Computed values

orthorhombic Si₃As₂P (space group Amm2, #38) | r2SCAN meta-GGA | net spin moment 0.00 μB per atom
orthorhombic ZnMnO₂ (space group Pna2₁, #33) | r²SCAN+U | net spin moment 0.00 μB per atom
tetragonal Fe₂CoGa (space group P4/mmm, #123) | r2SCAN meta-GGA | net spin moment 0.00 μB per atom; vs measured: Fe2CoGa (L2_1, Fm-3m): saturation moment per atom 1.27 μB
cubic Mn₃IrSi (space group P2₁3, #198) | r2SCAN meta-GGA | net spin moment 0.68 μB per atom
triclinic (S₃Br₃)(AsF₆) (space group P1, #1) | r²SCAN+D4 | net spin moment 0.00 μB per atom
cubic VMoCo₂ (space group Fm-3m, #225) | r2SCAN meta-GGA | net spin moment 1.18 μB per atom
monoclinic TlAgHgO₂ (space group C2/c, #15) | r²SCAN+rVV10 | net spin moment 0.00 μB per atom
hexagonal Ti₂FeN (space group P6₃/mmc, #194) | r2SCAN meta-GGA | net spin moment 0.28 μB per atom
monoclinic FeTiO₃ (space group Cm, #8) | r²SCAN+U | net spin moment 0.40 μB per atom
CsCu2I2Br (space group Cmcm) | r2SCAN meta-GGA | net spin moment 0.00 μB per atom
Mg4TiGe3O12 (space group R3) | HSE06 hybrid DFT | net spin moment 0.00 μB per atom
monoclinic SbXeF₇ (space group P2₁/m, #11) | r²SCAN+D4 | net spin moment 0.00 μB per atom
monoclinic Fe₄Cr₂O₉ (space group Cc, #9) | r²SCAN+U | net spin moment 0.00 μB per atom
tetragonal Ni₃Cu (space group P4/nmm, #129) | r2SCAN meta-GGA (remark: the magnetic order is undecided) | net spin moment 0.51 μB per atom
hexagonal UOs₃B₂ (space group P6/mmm, #191) | r2SCAN meta-GGA | net spin moment 0.00 μB per atom
CsFe2S2 (space group I4/mmm) | DFT (PBE) | net spin moment 0.00 μB per atom